Formula; Space group; Functional; ⟨F⟩_Sb (r²SCAN) [N/m]
Zr3Ni3Sb4; I-43d; r2SCAN, harmonic; 164